Calculated properties

* H2S on the bare TiC(100) surface, undissociated, 0.82 molecules/nm²: vdW-DF2 (remark: the same calculation in r2SCAN+rVV10 missed its lab check; at best metastable, as a reacted form is lower in r2SCAN+rVV10) adsorption energy (negative if bound) -0.41 eV
* m-hafnia, Cr-on-Hf substitution, spin magnetic moments of 2 and 1 μB in charge states +2 and +1, respectively: HSE06 + one-dimensional multiphonon theory (remark: the same atoms are lower as another defect; the host also self-traps holes; such values missed their lab check badly, and real capture can be far faster) direct multiphonon capture cross-section at 300 K (hole capture at charge +1) 8.7e-20 cm², direct multiphonon capture cross-section at 150 K (hole capture at charge +1) 1e-21 cm², direct multiphonon capture cross-section at 450 K (hole capture at charge +1) 6.7e-19 cm², direct multiphonon capture coefficient at 300 K (hole capture at charge +1) 5.7e-13 cm³/s, activation energy of the capture cross-section near 300 K (hole capture at charge +1) 0.15 eV
* reaction CuI* + Al* → AlI* + Cu* on Al-terminated θ-CuAl2(001): harmonic transition-state theory on rev-vdW-DF2 (remark: this method missed its lab check on barriers; the surface itself rearranges; the saddle is only one stage's, and another may be higher; DFT didn't follow the whole path) log10 of the backward rate constant in s⁻¹ (300 °C, per site at unit coverages) 13.1
* sapphire (aluminum oxide), Cd-on-Al substitution, energetically preferred configuration in each charge state: HSE06 (remark: not checked against measurements) lowest principal value of the elastic dipole (positive if it expands the crystal) (charge -1, Fermi level at the valence band top) 10.6 eV, middle principal value of the elastic dipole (positive if it expands the crystal) (charge -1, Fermi level at the valence band top) 25.0 eV, highest principal value of the elastic dipole (positive if it expands the crystal) (charge -1, Fermi level at the valence band top) 25.0 eV
* Co(CO)2(NO)(ads) → Co(CO)(NO)(ads) + CO(ads) on mixed-terminated (Co/Si) CoSi(100): harmonic transition-state theory on optB88-vdW//rev-vdW-DF2 (remark: the same calculation in rev-vdW-DF2 missed its lab check on barriers) log10 of the forward rate constant in s⁻¹ (200 °C) 11.8, log10 of the forward rate constant in s⁻¹ (300 °C) 12.0, log10 of the forward rate constant in s⁻¹ (400 °C) 12.1, log10 of the backward rate constant in s⁻¹ (300 °C, per site at unit coverages) 7.4
* niobium nitride (Fm-3m), pure shear stress on the (110) plane in the [1-10] direction: r2SCAN (remark: this method missed its lab check; in r2SCAN the structure is unstable, or nearly so, even before it's strained; earlier instabilities weren't tested) ideal shear strength (first peak of the true stress) 25.7 GPa, ratio of the ideal strength to the shear modulus 0.092
* gaseous SiMe2(NH2)2, name: diaminodimethylsilane: PBE0-D3(BJ)//ωB97X-D3(BJ) (remark: not checked against measurements) vertical ionization energy 8.81 eV, adiabatic ionization energy 8.21 eV
* amorphous In-Ga oxide (In:Ga = 1:2), H atom (neighbours Ga at 1.79 Å (which has 3 O), In at 1.79 Å (5 O); nearest O at 2.50 and 2.50 Å) at an O vacancy holding one H (charge -1; as H on metal; the missing O was bonded to 2 In and 1 Ga; nearest metals Ga at 1.5 Å, In at 2.0 Å, In at 2.4 Å, Ga at 3.0 Å and Ga at 3.4 Å): LAK on r2SCAN geometries (remark: such values missed their lab check, which had only other elements; a learned potential made the glass; metals trap two of the electrons, and in HSE06 such forms are almost never as stable as charge +1) quadrupole coupling C_Q of ²H 0.086 MHz, field-gradient asymmetry η 0.03
* Cu(111) (clean), band of the skeletal bend at NH bonded to C and two Cu (mixed with the bend of NH bonded to C and two Cu; one mode per cell) at the reacting site after the step aniline → NHPh* + H* (aniline dissociates at a bond to H), cell area 0.9 nm²: r2SCAN+rVV10 (remark: not checked against measurements; the product may have lower forms) infrared intensity (per cell, field normal to the surface) 0.7 km/mol
* amorphous In-Ga oxide (In:Ga = 3:1), O atom (bonded to 2 In and 1 Ga; 3.05 Å from the defect) at an O vacancy holding one H (charge +1; as H on metal; the missing O was bonded to 3 In and 1 Ga; nearest metals Ga at 1.8 Å, In at 2.3 Å, In at 2.4 Å, In at 2.8 Å and In at 3.7 Å): r2SCAN (remark: not checked against measurements; a learned potential made the glass; without the cell's charged background, about 0.2 eV higher per unit of positive charge; with the core hole its sign may differ) initial-state O 1s binding-energy shift (relative to its element's mean in the defect-free film) 0.12 eV, initial-state O 1s binding-energy shift (relative to the same atom without the defect) -0.03 eV
* low-density amorphous structure of InGaZnO4 at 5.24 grams per cubic centimetre, In atom (with a share of the trapped electrons; neighbours O at 2.16, 2.21, 2.29 and 2.62 Å; nearest metal Zn at 3.09 Å; 3.19 Å from the defect) at an O vacancy holding one H (charge -1; as H on metal; the missing O was bonded to 1 In, 1 Ga and 1 Zn; nearest metals Ga at 1.7 Å, Zn at 1.9 Å, Zn at 2.9 Å, In at 3.2 Å and In at 3.6 Å): LAK ΔSCF on r2SCAN geometries (remark: not checked against measurements; a learned potential made the glass; it may ionize in a larger cell; metals trap two of the electrons, and in HSE06 such forms are almost never as stable as charge +1; without the cell's charged background, about 0.2 eV higher per unit of positive charge) core-level In 3d binding-energy shift (relative to its element's mean in the defect-free film) -1.23 eV
* porous methylated silica glass (SiCOH) containing two CH3 groups per three Si (modeled by Si27C18O45H54), reaction Si-O + H2O → Si-OH + H-O of one molecule with one Si-O bond, attack at the Si of one SiO3C1 unit, 1.62 Å bond taken as typical, leaving O shared by 2 Si with a bridging angle of 141°: rev-vdW-DF2 on r2SCAN+rVV10 geometries (remark: the same calculation in r2SCAN+rVV10 missed its lab check on reaction energies; the glass is a bond-switching model) reaction energy (from the free gas and the empty glass, negative if favourable) 0.23 eV
* a-InGaZnO (In:Ga:Zn = 2:1:1), O atom (bonded to 3 In; to 4 In without the defect; 2.38 Å from the defect) at an O vacancy holding two H (charge +2; as one H on metal and a hydroxyl; the missing O was bonded to 3 In; nearest metals In at 1.9 Å, In at 2.1 Å, In at 2.3 Å, In at 3.1 Å and Ga at 3.3 Å): LAK on r2SCAN geometries (remark: such values missed their lab check; a learned potential made the glass) quadrupole coupling C_Q of ¹⁷O 4.82 MHz
* H interstitial in amorphous In-Zn-O (In:Zn = 1:3), model 3 (153 atoms/cell), Fermi level at EC, reservoir ½H2: HISS (remark: a learned potential made the glass; not checked against measurements) formation energy at the most stable site (charge +1) -1.41 eV, formation energy at the most stable site (charge -1, counting only the hydride at -1) 0.62 eV, formation energy at the most stable site (charge -1, as a hydroxyl beside two trapped electrons) 0.84 eV
* amorphous In-Zn oxide (In:Zn = 1:1), O atom (neighbours Zn at 1.90 Å (which has 4 O), Zn at 1.96 Å (4 O), In at 2.18 Å (5 O), In at 2.44 Å (6 O); 1.56 Å from the defect) at an O vacancy (charge +2; the missing O was bonded to 3 In and 2 Zn; nearest metals In at 2.0 Å, In at 2.4 Å, Zn at 2.5 Å, Zn at 2.7 Å and In at 2.7 Å): r2SCAN (remark: not checked against measurements; a learned potential made the glass; without the cell's charged background, about 0.2 eV higher per unit of positive charge; with the core hole its sign may differ) initial-state O 1s binding-energy shift (relative to its element's mean in the defect-free film) 0.25 eV, initial-state O 1s binding-energy shift (relative to the same atom without the defect) 0.46 eV
* clean TiN(100), reaction Et2S2 → C2H5S* + C2H5S* (Et2S2 = diethyl disulfide), 1.16 nm² supercell: r2SCAN+rVV10 (remark: not checked against measurements) reaction energy (from the separated reactants to the adsorbed products, with the surface annealed) -3.01 eV
* gas-phase reaction Si(CH3)3(NHSi(CH3)3) + cyclo[OSiH2OSiH2] → Si(CH3)3(NHSiH2OSiH2OSi(CH3)3), second reactant: a molecular model of a siloxane ring of two Si; surface modeled: silica: PW6B95-D3(BJ)//ωB97X-D3(BJ) (remark: not checked against measurements) activation enthalpy at 298 K (from separated reactants, singlet path) 32.9 kJ/mol
* zinc-blende GaAs (F-43m), Si on As's site next to Si on Ga's site, charge 0, C3v symmetry, atom: the other of the defect's two Si, with 1 Si and 3 As as neighbours: r2SCAN single-atom (Einstein) wavenumber (stiffest axis, with all other atoms held) 365 cm-1, single-atom (Einstein) wavenumber (middle axis, with all other atoms held) 331 cm-1, single-atom (Einstein) wavenumber (softest axis, with all other atoms held) 331 cm-1
* orthorhombic antipolar ZrO2 (space group No. 61, Pbca) containing chromium on 6.25% of its cation sites and charge-balancing oxygen vacancies on 1.56% of its O sites, fully relaxed Zr30Cr2O63 supercell, one special quasi-random structure: r2SCAN (remark: not checked against measurements) calculated band gap (counting any defect levels) 2.71 eV
* [Ce(NO3)(OH)(H2O)6]+ in aqueous media, distorted tricapped trigonal prismatic, doublet, ligand bound by 2 O; ligand, in any protonation state: nitrate: B3LYP-D4/C-PCM with no outer waters shortest bond length from Ce to the ligand's O 2.733 Å, longest bond length from Ce to the ligand's O 2.854 Å, bond length from Ce to hydroxide 2.239 Å, shortest bond length from Ce to water 2.604 Å, longest bond length from Ce to water 2.679 Å
* clean NiSi(010) surface (indexed in Pnma with b as the shortest axis), S atom (bonded to O and 2 Cl, and to Si of the surface) of intact adsorbed SOCl2, surface coverage 0.89 nm⁻²: r2SCAN ΔSCF on r2SCAN+rVV10 geometries (remark: not checked against measurements; the thin slab distorts; the surface is metastable, as it has a lower form; at best metastable, as a reacted form is lower) core-level S 2p3/2 binding-energy shift (relative to S bonded to O and 2 Cl in gaseous SOCl2, after adding the adsorbate-free surface's work function) -5.64 eV, initial-state part of the S 2p3/2 shift (relative to S bonded to O and 2 Cl in gaseous SOCl2, after adding the adsorbate-free surface's work function) -1.35 eV, final-state (screening) part of the S 2p3/2 shift (relative to S bonded to O and 2 Cl in gaseous SOCl2, after adding the adsorbate-free surface's work function) -4.29 eV
* bare Ta(110), ordered monolayer of the phosphonic acid C12H27O3P (R-PO(OH)2 → RPO3* + H2, R = dodecyl), 5.21 molecules per nm², 2 per cell: optB88-vdW on rev-vdW-DF2 geometries (remark: this kind of calculation missed its lab check; such changes were mostly too negative; noisy by about 0.05 eV) change in work function on coating -2.89 eV
* Magnéli phase Ti6O11: optB88-vdW//rev-vdW-DF2 (remark: not checked against measurements; has imaginary modes; its phonons are doubtful; open d shells are described poorly without a U) harmonic free energy of formation at 200 °C (from solid Ti and O2 gas at 1 bar) -2.981 eV/atom, harmonic free energy of formation at 300 °C (from solid Ti and O2 gas at 1 bar) -2.921 eV/atom, harmonic free energy of formation at 400 °C (from solid Ti and O2 gas at 1 bar) -2.863 eV/atom
* a-InGaZnO (In:Ga:Zn = 4:2:3), O atom (bonded to 1 In, 1 Ga and 1 Zn; 2.68 Å from the defect) at interstitial H (charge -1; as H on metal; nearest metals Zn at 1.6 Å, In at 2.1 Å, In at 2.9 Å, In at 3.0 Å and In at 3.1 Å): r2SCAN (remark: such values missed their lab check; a learned potential made the glass; usually not the lowest form at this charge) quadrupole coupling C_Q of ¹⁷O 4.57 MHz, field-gradient asymmetry η 0.42
* Si(100)-(2×1) surface made up of H–Si–Si–OH dimers with all OH groups on one side of the row, band of the rock of CH2 bonded to C and N (mixed with the rock of CH3 bonded to C; the lower in wavenumber of 2 such; 3 modes per cell) at the reacting site after the step O-H* + Hf(NEtMe)4 → O-Hf(NEtMe)3* + HNEtMe, cell area 1.2 nm²: PBEsol (remark: the product may have lower forms) harmonic wavenumber (intensity-weighted mean) 765 cm-1
* fluorinated wurtzite ZnO(10-10) with 11.9 F/nm², reaction ZnI* + F* + SiI4(g) → ZnI2* + SiFI3(g) at a top Zn atom (originally bonded to 4 F and 1 O), 1.34 nm² surface cell: r2SCAN+rVV10 (remark: not checked against measurements; a state may be metastable; the surface is metastable, as it has a lower form) reaction energy of the ligand's uptake -1.40 eV
* the gas-phase dissociative electron attachment e⁻ + VH → V + H⁻: ωB97M-V//ωB97X-D3(BJ) (remark: not checked against measurements; a ground state's spin is unsure) thermochemical threshold energy at 0 K 1.73 eV
* Si3≡Si• dangling bond near the SiO2/Si(001) interface, model 3, 0.8 Å into the Si from interface 2, total charge -1, reaction: Si-H + H in a bond of the channel → bare Si + H2: HISS (remark: one path at one site in one model; the bonds that change differ from those named; the products have a lower arrangement; the same calculation in HSE06 missed its lab check) reverse barrier 0.62 eV
* aqueous [SnF3(OH)]²⁻, seesaw, singlet: ωB97M-V/SMD//B3LYP-D4 with no outer waters lowest Wiberg bond order from Sn to F 0.31, highest Wiberg bond order from Sn to F 0.42, Wiberg bond order from Sn to hydroxide 0.56
* amorphous oxide of In and Ga in the atomic ratio 1:1, O atom (bonded to 2 In and 2 Ga; to 1 In and 2 Ga without the defect; 2.61 Å from the defect) at an O vacancy (charge +2; the missing O was bonded to 2 In and 1 Ga; nearest metals Ga at 2.5 Å, In at 2.5 Å, In at 2.6 Å, Ga at 2.7 Å and In at 3.4 Å): HSE06 on r2SCAN geometries (remark: such values missed their lab check; a learned potential made the glass; the sign means little, as η is near 1) quadrupole coupling C_Q of ¹⁷O -2.75 MHz
* anatase TiO2 supercell of 8 formula units with 2 La and 1 Mo substituting for Ti, lowest-energy config. found, stress σ = 0, s.g. P1: HSE06 on r2SCAN+rVV10 geometries (remark: not checked against measurements; the anatase cell is probably only metastable; the anatase cell is partly reconstructed) calculated band gap 3.59 eV
* Ir(111), with a quarter layer of O in fcc hollows (2×2), surface Ir atom (bonded to 9 Ir, and to C of the adsorbate; 1.1 Å below the adsorbate-free surface's top heavy atom) beside reacted CF (split into CO (with O from the slab, on Ir) and F (on Ir)), coverage 0.98 per nm²: r2SCAN+rVV10 (remark: other products may be lower) shortest bond length Ir-Ir 2.72 Å, longest bond length Ir-Ir 2.83 Å, bond length Ir-C (to the adsorbate) 1.85 Å